- AgBiCr2O8 (space group I-4), V_O center, site 8g at 0.12 0.24 0.42: r²SCAN with HSE06 band edges (remark: further charges may be stable; By its imaginary polar vibration the perfect crystal would distort at 0 K, and these numbers are for the undistorted form) (+2/+1) level relative to the valence band maximum 1.63 eV, (+2/+1) level's depth below the conduction band minimum 0.91 eV
- kermesite (antimony oxysulfide) (space group P-1), H_i center: r²SCAN+rVV10 with HSE06 band edges (remark: further charges may be stable) (+1/-1) level relative to the valence band maximum 1.88 eV, (+1/-1) level's depth below the conduction band minimum 0.08 eV
- Ag2InAlTe4 (space group I-4), F on Te's site: hybrid DFT (HSE06) (remark: further charges may be stable) (+1/-1) level relative to the valence band maximum 0.81 eV, (+1/-1) level's depth below the conduction band minimum 0.71 eV
- Ca5Ga2As6 (space group Pbam), V_As center, site 4h at 0.02 0.41 0.5: hybrid DFT (HSE06) (+1/0) level relative to the valence band maximum 0.46 eV, (+1/0) level's depth below the conduction band minimum 0.24 eV, (0/-1) level relative to the valence band maximum 0.46 eV, (0/-1) level's depth below the conduction band minimum 0.24 eV
- m-zirconium oxide, Ti_i center: DD-RSH-CAM (+4/+3) level relative to the valence band maximum 3.02 eV, (+4/+3) level's depth below the conduction band minimum 3.25 eV, (+3/+2) level relative to the valence band maximum 3.92 eV, (+3/+2) level's depth below the conduction band minimum 2.35 eV, (+2/+1) level relative to the valence band maximum 4.78 eV, (+2/+1) level's depth below the conduction band minimum 1.49 eV
- Zn2SeS (space group P3m1), N_Se center: hybrid DFT (HSE06) (0/-1) level relative to the valence band maximum 0.13 eV, (0/-1) level's depth below the conduction band minimum 2.53 eV
- BaCaMgSbP (space group Cmc2_1), H_i center: hybrid DFT (HSE06) (+1/-1) level relative to the valence band maximum 0.65 eV, (+1/-1) level's depth below the conduction band minimum 0.65 eV
- AgBi2InS5 (space group Cmc2_1), V_Bi center, site 4a at 0 0.35 0.28: r²SCAN with HSE06 band edges (remark: further charges may be stable) (+1/-1) level relative to the valence band maximum 0.56 eV, (+1/-1) level's depth below the conduction band minimum 1.30 eV, (-1/-3) level relative to the valence band maximum 0.66 eV, (-1/-3) level's depth below the conduction band minimum 1.20 eV